Simulation summary

According to RPBE + Boltzmann transport with electron-phonon scattering, 1H-CaAlSi (remark: the same calculation in r2SCAN missed its lab check on Hall coefficients for a constant mean free path; the phonons aren't converged) has an ordinary low-field Hall coefficient R_H for B ∥ a at 295 K (negative for electrons) of 0.107 ×10⁻¹⁰ m³/C, a low-field ordinary Hall coeff. (295 K, B ∥ c, n-type negative) of -3.50 ×10⁻¹⁰ m³/C, a low-field ordinary Hall constant at 295 K, averaged over field directions (positive if hole-like) of -1.10 ×10⁻¹⁰ m³/C and a Hall mobility μ_H limited by electron-phonon scattering (T = 295 K, from orientationally averaged quantities) of 1.7 cm² V⁻¹ s⁻¹.
According to rev-vdW-DF2, substitutional point defect Na_B in an unsupported h-BN monolayer (remark: the conduction band edge is a weakly bound state; such values missed their lab check) has a (0/−) level's depth below the conduction band minimum of 1.94 eV and a (−/2−) level's depth below the conduction band minimum of -0.41 eV.
According to ωB97M-V//r²SCAN+rVV10, a full inhibitor layer of pyridine (bound by pyridine → pyridine*) on a-Ta2O5 slab with 4.7 surface OH per nm² (1.27 nm² periodic slab, molecular surface concentration 1.6 nm⁻²) (remark: r2SCAN+rVV10 missed its lab check on layers' densities and losses; one more molecule would fit; one patch of a glass that a learned potential made; the slab has a lower form) has a layer-averaged reaction energy per molecule of -1.46 eV and a reaction energy for re-adsorption of the most weakly bound molecule of -1.37 eV.
According to PBEsol ΔSCF on r²SCAN geometries, P at the Si position adjacent to the O self-interstitial in low quartz (silica) (charge +1, atom: P with 4 O at 1.52 to 1.58 Å, part of the defect) (remark: such values missed their lab check, which had only other elements) has a P 2p binding energy minus that of phosphorus substituting for silicon in charge state +1 of -0.17 eV.
At the PBE0-D3(BJ) level, the gas-phase reaction CoCl3 → CoCl2 + Cl shows a Co-Cl bond length to the leaving ligand in the reactant of 2.083 angstrom, a summed Wiberg-Mayer bond order to the departing ligand of 0.80, an inverse compliance constant of the breaking bond of 258 N/m, a Σq_Bader over the atoms of the leaving ligand, reactant state of -0.45 e and a vertical electronic dissociation energy (unrelaxed fragments) of 244 kJ/mol.
At the collision-limit rate theory on r²SCAN-D4//ωB97X-D3(BJ) level, the gas-phase ligand-exchange reaction Al(CH3)2Cl + AlH3 → AlH(CH3)2 + AlH2Cl (remark: not checked against measurements; no saddle was found, and the real rate may be far lower; the pair may be trapped as a complex) shows an upper limit to log₁₀ k at 100 °C (high-pressure limit, k in cm³ molecule⁻¹ s⁻¹) of -10.0, an upper limit to log₁₀ k at 200 °C (high-pressure limit, k in cm³ molecule⁻¹ s⁻¹) of -9.8, an upper limit to log₁₀ k at 300 °C (high-pressure limit, k in cm³ molecule⁻¹ s⁻¹) of -9.6 and an upper limit to log₁₀ k at 400 °C (high-pressure limit, k in cm³ molecule⁻¹ s⁻¹) of -9.5.
According to transition-state theory on r²SCAN+rVV10, bis(acetylacetonato)dioxomolybdenum adsorbed on model native oxide of W: a-WO3, 4.1 OH nm⁻² (1.46 nm² periodic slab model) (remark: not checked against measurements; one patch of a glass that a learned potential made) has an activation energy for molecular desorption from the Arrhenius equation at 250 °C of 1.43 eV, a log10 of the pre-exponential factor for molecular desorption in s⁻¹ at 250 °C of 19.7, a base-10 logarithm of the rate constant for desorption of the intact molecule in s⁻¹ at 150 °C of 2.7, a base-10 logarithm of the rate constant for desorption of the intact molecule in s⁻¹ at 250 °C of 5.9, a base-10 logarithm of the rate constant for desorption of the intact molecule in s⁻¹ at 350 °C of 8.1 and a base-10 logarithm of the rate constant for desorption of the intact molecule in s⁻¹ at 450 °C of 9.7.
At the r²SCAN with a full core hole level, an O atom (neighbours Ga at 1.85 Å (which has 4 O), Zn at 1.94 Å (4 O), Ga at 1.95 Å (5 O)) in InGaZnO4 in the amorphous phase (melt-quench model no. 8, without defects, 1 eV smearing, energy calibration from the experimental ZnO peak position) (remark: not checked against measurements; a learned potential made the glass) shows a X-ray absorption cross section at the single peak of the oxygen K edge of 1.23 Mb.
According to transition-state theory on PBE0-D3(BJ) on r²SCAN+rVV10 geometries, one Ne atom in fluorosilicate glass (SiOF) with 7% F (modelled as Si36F8O68) (remark: not checked against measurements; the glass is a bond-switching model; uncertain by an order of magnitude or more; a real film may be far more permeable; in some cells the top is approximate, as no saddle converged) has a log10 permeability in mol/(m s Pa) at 25 °C (dilute-gas limit, median of 5 cells) of -19.0, a log10 permeability in mol/(m s Pa) at 200 °C (dilute-gas limit, median of 5 cells) of -17.0, a log10 permeability in mol/(m s Pa) at 400 °C (dilute-gas limit, median of 5 cells) of -15.9 and a log10 permeability in mol/(m s Pa) at 900 °C (dilute-gas limit, median of 5 cells) of -14.9.
At the DFT-HSE06 level, Al at the Si position adjacent to a C-site vacancy in 4H-silicon carbide (4H polytype, charge -2, spin 1/2, on the hexagonal site of Si and the quasi-cubic site of C, about Cs symmetry, nucleus: Al with 3 C at 2.05 to 2.11 Å and 1 Si at 2.64 Å, part of the defect, 2.74 Å from the atom with the most spin) shows an aluminum-27 nuclear quadrupole coupling eQV_zz/h of 8.64 MHz, a η_Q of 0.03, a N↑ − N↓ in the atom's Voronoi cell of 0.097 electrons, a local s-channel spin population (PAW-sphere projection) of -0.002 electrons, a site-projected net spin of p character (PAW sphere) of 0.008 electrons and an integrated d spin density inside the atomic PAW sphere of 0.016 electrons.
According to B3LYP-D4/C-PCM with no outer waters, Cu(C3H2O4)(OH)²⁻ (aq) (T-shaped, singlet, ligand bound by 2 carboxyl O; ligand, in any protonation state: malonate) has a max. harmonic vib. freq. of 3809 1/cm.
At the rev-vdW-DF2 level, the reaction CH3C(C)O* → CH3CC* + O* on Ru/Si-terminated CsCl-type RuSi(110) (remark: not checked against measurements) shows a surface reaction energy ΔE, each adsorbate in its own cell of 0.02 eV.
At the rev-vdW-DF2 level, SiH3N(CH3)2 on Ni-terminated δ-Ni2Si(100), axes b < a < c (remark: some starts fell apart, so it may be short-lived) shows a change in zero-point energy upon adsorption of 0.01 eV, a Bader charge on the adsorbate (net) of 0.03 e, a ΔΦ (after minus before adsorption) at one adsorbate per 1.05 nm² of -0.70 eV and a highest-frequency harmonic mode of the adsorbate of 3031 1/cm.
According to DFT-HSE06, Y-Nb co-doped m-HfO2 (P21/c), 12.5 cat% Y and 12.5 cat% Nb (fully relaxed Hf24Y4Nb4O64 supercell, one special quasi-random structure) (remark: not checked against measurements) has a ⟨ε_∞⟩ of 4.38.
At the r²SCAN+rVV10 level, the reaction Si-O + HF → Si-F + H-O of one molecule with one Si-O bond in Si36O75H6 model of amorphous SiO2 with a 1:6 OH-to-Si ratio (unreacted molecule beside one Si–O bond (1.61 Å, chosen for a low saddle-point energy), Si under attack 4-fold coordinated by O, leaving O 2-fold by Si at 130° to the bond) (remark: the glass is a bond-switching model) shows a distance between the attacked Si and the leaving O of 1.61 angstrom, a Si–F_mol distance at the attacked Si of 3.65 angstrom, a d(F_molecule–H_transferred) of 0.95 angstrom and an O···H distance (leaving atom to transferred atom) of 3.24 angstrom.
At the PBE0-D3(BJ)//ωB97X-D3(BJ) level, gaseous SiFI2 (name: fluorodiiodosilyl radical) shows an adiabatic ionisation energy of 7.64 eV.
At the r²SCAN with spin–orbit coupling level, Ba2Nb5O9 (space group #123) (r2SCAN-optimized geometry) shows a ρ₀λ product along a (constant mean free path approximation) of 21.5 ×10⁻¹⁶ Ω m², a c-axis ρ₀λ figure of merit in the constant-mean-free-path approximation of 165 ×10⁻¹⁶ Ω m² and a ρ×λ figure of merit (constant mean free path, from the isotropic average of the conductivity tensor) of 30.3 ×10⁻¹⁶ Ω m².
According to PBEsol (partly with r²SCAN force constants) + T-matrix and Boltzmann transport, the Ni interstitial in zinc-blende gallium arsenide (space group #216) (neutral point defects, number density 1·10²⁰ cm⁻³) (remark: the same calculation in r2SCAN missed its lab check; rough, as an atom is too loosely held to be harmonic) has a κ_L (300 K, massless defect, IFC perturbation only) of 24.7 W/mK.
According to PBEsol + non-self-consistent spin-orbit coupling on rescaled r²SCAN geometries, an unsupported (001) film with a thickness of 1.18 nm, made of niobium arsenide (NbAs) (space group #109) (non-symmetric slab, 8 layers of atoms, niobium-terminated upper face decorated with ordered hydrogen adatoms at an areal density of 8.3 nm⁻²) (remark: functionals differ widely on its moments) has a N(E_F) per atom of the conductor of 0.613 states/(eV atom).
According to ωB97M-V/C-PCM//B3LYP-D4, Ga–O bond cleavage in GaF2(H2O)-OGa(OH)2(H2O) (a cluster model of Ga2O3) by H2O2 in aqueous solution with the reagent's O–O bond left intact (explicit solvation by 3 further H2O, 1 mol dm⁻³ etchant, mechanism in which the metal first coordinates the new ligand) (remark: this method missed its lab check; the metal has fewer neighbors than in many solids, so may react far more easily than its film; the metal may hold too few waters; ωB97M-V's barriers on metals are below measured ones; forms with a further bridge, which can be much lower, were left out) has a Gibbs energy of activation at 25 °C taken as the largest increase from the reactants or any preceding minimum of 54.4 kJ/mol and a common logarithm of the transition-state theory (TST) rate per bond per second in 1 molar etchant at 25 °C of 3.3.
At the RPBE//r²SCAN+rVV10 level, the reaction LaCp3 → C15H14La* + H* (by C-H scission; LaCp3 = tris(cyclopentadienyl)lanthanum) on bare W(110) surface (1.13 nm² periodic slab model) (remark: r2SCAN+rVV10 missed its lab check on barriers; crowded by its periodic images) shows an apparent activation energy relative to the separated reactants of -0.31 eV.
According to PBEsol on HSE06 geometries, a P-site vacancy in cubic gallium phosphide (charge -2, spin 1/2, about C2 symmetry, nucleus: P with 4 Ga at 2.36 to 2.39 Å, 6.39 Å from the atom with the most spin, mean of 2 alike) (remark: this charge is never the stable one; the isotropic part lacks core polarization; in a test radical the isotropic part was over 25% off the all-electron value) has a ³¹P isotropic hyperfine interaction a_iso of 77.4 MHz and a dipolar ³¹P hyperfine coupling T (A∥ = A_iso + 2T) of 2.82 MHz.
According to LDA on r²SCAN+rVV10 geometries, a free-standing (111) film of 4 cation layers cut from non-polar orthorhombic (Pbcn) ZrO2 (indexed on a 5.0 × 5.6 × 5.2 Å cell, bare) (remark: not checked against measurements) has a ΔE_bulk of the parent phase relative to the m-phase (P21/c) of 198.1 meV per cation.
At the r²SCAN on r²SCAN+rVV10 geometries level, the reaction Si-O + H2O → Si-OH + H-O of one molecule with one Si-O bond in Zn2SiO4 glass (local environment of one typical 1.66 Å bond: 4 O around the attacked Si, 2 Si and 1 Zn around the leaving O, whose remaining bonds make 120° and 121° with that bond) (remark: the same calculation in r2SCAN+rVV10 missed its lab check on reaction energies; a learned potential made the glass; other bonds change too; the search is unsure in glasses with a metal; includes a lasting rearrangement of the glass) shows a reaction energy ΔE referenced to the isolated molecule and the bare glass, negative if favorable of 0.82 eV.
At the ωB97M-V//ωB97X-D3(BJ) level, gaseous CHF2CF2CF2 (remark: not checked against measurements) shows an electron affinity E(optimized neutral) − E(optimized anion) of 1.95 eV.
At the r²SCAN+rVV10 level, the reaction N-GaMe2* + NH3 → N-GaMe(NH2)* + CH4 (co-reactant's ligand exchange; following N-H* + GaMe3 → N-GaMe2* + CH4; the grafted Ga is bonded to one N and one NH2 of the surface) on beta-Si3N4 (0001) surface, 6.0 NH2/nm² + 6.0 NH/nm² (1.50 nm² simulation cell) (remark: this method missed its lab check on barriers) shows a ΔE‡ (from the adsorbed state) of 1.62 eV, a TS energy vs. separated reactants of 1.16 eV and an E_a,rev (from an intermediate) of 1.97 eV.
According to rev-vdW-DF2//r²SCAN+rVV10, the reaction AsH3(g) → AsH2* + H* (dissociative adsorption) at the two atoms of one dimer (bare Si and bare Si) on 2×1-reconstructed Si(001), otherwise H-terminated (2.36 nm² simulation cell) (remark: not checked against measurements) has an adsorption energy prior to reaction, negative for binding of -0.70 eV and a reaction energy from separated reactants to product of -2.41 eV.
According to DFT-r2SCAN, Zn at the Ti position in tetragonal perovskite barium titanate (remark: the perfect host is probably unstable at 0 K) has a net atomic charge of Zn from Bader analysis, defect charge state 0 of 1.34 e and a net atomic charge of Zn from Bader analysis, defect charge state -2 of 1.37 e.
At the DFT-r2SCAN level, a Ga atom (bonded to 5 O at 1.85 to 2.15 Å) in amorphous Ga2O3 (defect-free, quenched sample 1) (remark: such values missed their lab check; a learned potential made the glass) shows a C_Q(⁷¹Ga) of 17.5 MHz and an asymmetry parameter η of the electric field gradient tensor of 0.37.
According to HSE06 on r²SCAN geometries, a Zn atom (neighbours O at 1.90, 1.92 and 1.93 Å; nearest metal Zn at 2.94 Å; 2.36 Å from the defect) at an O vacancy (charge +1; the missing O was bonded to 4 Zn; nearest metals Zn at 1.8 Å, Zn at 2.4 Å, Zn at 2.5 Å, Zn at 2.5 Å and Ga at 3.2 Å) in amorphous oxide of Ga and Zn in the atomic ratio 1:2 (remark: a learned potential made the glass; this form is never the stable one in HSE06) has a l = 0 component of the spin population in the atom's PAW augmentation sphere of 0.009 electrons, a spin-up minus spin-down p occupancy of the atom's PAW sphere of 0.018 electrons and a d contribution to the atomic spin moment inside the PAW sphere of 0.013 electrons.
At the DFT-PBEsol level, KRh2P2 (space group I4/mmm) (r2SCAN structure) shows a ρ₀λ product along a (constant mean free path approximation) of 16.5 ×10⁻¹⁶ Ω m², a c-axis ρ₀λ figure of merit in the constant-mean-free-path approximation of 212 ×10⁻¹⁶ Ω m² and a ρ×λ figure of merit (constant mean free path, from the isotropic average of the conductivity tensor) of 23.8 ×10⁻¹⁶ Ω m².
According to B3LYP-D4/C-PCM, the second transition state in the aqueous oxidation of the Si-Si bond of Si(OH)3-SiH3 (a cluster model of silicon) by H2O2 (2 further explicit waters, etchant at 1 mol/L, multistep oxidation; at this point: H transfer) has a Si(central)–Si(leaving) bond length of 2.370 angstrom and an imag. freq. (abs. value) of 496 1/cm.